Task: estimate the r²SCAN+rVV10 result for the Co(0001) surface carrying 6.3 adsorbed chlorine atoms per nm², with no termination before adsorption (0.63 nm² cell) (remark: from a provisional projection).
Answer: mean ICOHP of the intact back bonds to Co before the modification (surface Co bonded to 1 Cl of the added atoms) -1.26 eV and mean ICOHP of the intact back bonds to Co after the modification (surface Co bonded to 1 Cl of the added atoms) -1.20 eV